First-principles data

With r²SCAN+rVV10 shifted to the HSE06 gap, we obtain for cubic Fr2IrCl6 (Fm-3m) a coefficient of direct absorption for 589 nm light of 0.00 per μm and a photovoltaic efficiency limit of a 0.5 μm film from direct optical transitions of 18.3 %.
With r²SCAN + SOC, we obtain for FeCo (P21/m) a magnetic anisotropy constant K of 0.12 MJ/m³, a magnetic anisotropy energy (MAE) of 0.0082 meV per magnetic atom, a μ₀H_K of 0.12 T and an upper bound on (BH)_max of 220 kJ/m³. In the lab, Fe0.5Co0.5 (alloy) shows a magnetic anisotropy constant of -0.0068 MJ/m³ (293 K, K1).
Calculations on tetragonal Ba2Au4In2Ga (I4/mmm) with DFT-r2SCAN yield an electric field gradient V_zz at Au of -27.9 ×10²¹ V/m² and an Au quadrupolar asymmetry parameter η_Q of 0.28.
Calculations on orthorhombic Sr4GaP (Cmmm) with DFT-r2SCAN yield an electric field gradient V_zz at P of 0.72 ×10²¹ V/m² and a P quadrupolar asymmetry parameter η_Q of 0.72.
Calculations on a Hg vacancy (VHg) in rhombohedral Na4HgP2 (R-3m) with DFT-HSE06 yield a (−/2−) defect level above the top of the valence band of 1.49 eV and a (−/2−) defect level below the bottom of the conduction band of 0.09 eV.
Calculations on Se-Sb glass (20 at.% Sb, balance Se) with r²SCAN+rVV10 yield an ε_∞ of 8.74 and an ε_static of 15.1.
Calculations on a Nb atom occupying a W lattice site (NbW) in triclinic WO3 (P-1) (site 2i at 0.25 0.52 0.22, in the growth that favours it most) with r²SCAN with HSE06 band edges yield an energy of defect formation with the Fermi level at the gap centre of 1.15 eV.
With DFT-r2SCAN, we obtain for MgTaPt6 (P4/mmm) a minimum Drude plasma frequency over polarization directions of 3.31 eV, a lowest bulk plasmon energy of 21.54 eV and a width of the photon-energy range with hyperbolic dispersion of 0.00 eV.
Calculations on Zr6O11 (Pmm2) with r²SCAN + SOC (remark: The undoped crystal's own electrons and holes change the coefficient by 10 μV/K or more up to 10¹⁸ per cm³ at 600 K and up to 10¹⁹ at 900 K, and the second set's often at heavier doping and lower temperature too. Those values hang on the gap, and on giving electrons and holes the same relaxation time. r2SCAN usually makes a gap too narrow. HSE06 gives these bands a gap of 1.15 eV) yield an intrinsic Seebeck coefficient along the a axis at room temperature of 318 uV/K and an intrinsic b-axis thermopower at room temperature of -526 uV/K.
Calculations on Ba5Sb3 (P63/mcm) with r²SCAN+rVV10 yield a conduction-band density-of-states effective mass of 1.2 m₀, an effective density of states for electrons at room temperature of 3.4e+19 per cm³, a spacing of the two lowest conduction bands in the spin channel of the CBM of 0.00 eV, a m_h of 2.6 m₀, a hole density-of-states effective mass of 4.7 m₀ and an effective DOS N_v (T = 300 K) of 2.5e+20 per cm³.
Calculations on an As vacancy (VAs) in tetragonal ordered InAs0.5P0.5 (I-42d) with DFT-HSE06 (remark: further charges may be stable) yield a (3+/+) defect level above the top of the valence band of 0.14 eV, a (3+/+) defect level below the bottom of the conduction band of 0.77 eV, a (+/−) defect level above the top of the valence band of 0.88 eV and a (+/−) defect level below the bottom of the conduction band of 0.03 eV.
Calculations on tetragonal Cu2InBSe4 (I-4) with DFT-r2SCAN yield a m* (hole polaron) of 1.1 m₀.